{"compound": "monoclinic KUOS₂", "space_group": "P2₁/m, no. 11", "method": "HSE06", "computed band gap [eV]": 3.00}